Computed values

We ran EAM (force field) on Ta3W2Mo (P2/m, monoclinic) and found that its incompressibility is 239 GPa.
When LaZrNi2Ge2 (11-20) (P-3m1, trigonal) (film thickness 6.3 Å) is calculated with vdW-DF-C09, the electron work function is 3.70 eV.